[LAK on r2SCAN geometries] InGaZnO4 quenched into the amorphous state at 3 K ps⁻¹, Ga atom (bonded to 4 O; 3.48 Å from the defect) at an O vacancy holding one H (charge -1; as H on metal; the missing O was bonded to 3 Ga; nearest metals Ga at 1.9 Å, Ga at 2.4 Å, Ga at 2.5 Å, Ga at 2.7 Å and Zn at 3.4 Å) (remark: such values missed their lab check; a learned potential made the glass; it may ionize in a larger cell; metals trap two of the electrons, and in HSE06 such forms are almost never as stable as charge +1): C_Q(⁷¹Ga) = 20.8 MHz